First-principles data

crystal, space group, system, functional, remark, result
TiMo2Si6, No. 21, "(001) slab, 19.4 Å thick layer", DFT (PBEsol), -, electronic density of states near the Fermi level (within about 0.2 eV) 0.444 states/eV per atom
RuCoSi, No. 189, "Sb atom occupying a Si lattice site (next to 3 Co, 6 Ru and 2 Si), 1 out of 9", DFT (PBEsol), -, a 6.804 Å; c lattice constant 2.776 Å; average bond length at the dopant site (11 nearest neighbors) 2.609 Å; relative change in mean atomic volume 3.108 %
L21 ScCu2In, -, "Pt atom occupying a Cu lattice site, 1 out of 16", DFT (PBEsol), -, substitutional energy -1.1 eV
AuPt, No. 123, "(110) slab, 9.9 Å thick layer", SevenNet-l3i5 (machine-learned potential), -, E_surf 1.3 J m-2
SrPd2As2, No. 139, "neutral As-on-Pd antisite, 25 atoms per supercell, pure elements as reference", SevenNet-l3i5 (machine-learned potential), doubtful: the cell's symmetry or starting geometry may have kept it from a lower structure, defect formation enthalpy ΔH_f 1.6 eV
Zn3HgTe4, No. 215, -, RPBE, -, bulk modulus B_0 38 GPa
Ga3AsSb2, P3m1, "(11-20) surface, 6.4 Å film", DFT (PBE), -, E_vac − E_CBM 4.5 eV
PtCo2Si6, No. 71, "(001) slab, 5.7 Å thick layer", DFT (PBE), -, electronic density of states near the Fermi level (within about 0.2 eV) 0.392 states/eV per atom
niobium(II) oxide, No. 221, "neutral interstitial H, supercell of 24 atoms", r2SCAN meta-GGA, -, electronic density of states near the Fermi level (within about 0.4 eV) 0.343 states/eV per atom
InGaSb2, -, "(11-20) film, ~9 Å thick", HSE06@PBE, -, calculated minimum direct band gap 1.614 eV
InGaAlAs3, No. 156, -, MACE-MPA-0 (machine-learned potential), -, G_VRH 27.18 GPa; Young's modulus (Voigt–Reuss–Hill average) 70.97 GPa; C11 98.79 GPa; C12 48.62 GPa; C13 31.78 GPa; C33 126.0 GPa
Si2N2O, Cmc21, "(010) surface, 5.5 Å film", PBE0@PBE, -, calculated VBM–CBM gap 4.8 eV
NiAgIn, No. 156, "(11-20) slab, 6.6 Å thick layer", DFT (PBEsol), -, electronic density of states near the Fermi level (within about 0.2 eV) 0.590 states/eV per atom
LiH2OBr, Cmcm, "I substituting for Br, 1 in 8", r2SCAN meta-GGA, doubtful: it includes the strain energy of another functional's geometry, substitutional energy 0.8 eV
Si3C2Ge, No. 20, -, DFT (PBEsol), doubtful: the gap is so narrow that the bands may be inverted, harmonic average of the effective mass of holes over crystal directions 0.361 m0
zinc tin trioxide, No. 155, "neutral Sn-on-Zn antisite, 40 atoms per supercell, pure elements as reference", DFT (PBE), doubtful, defect formation enthalpy ΔH_f 1.4 eV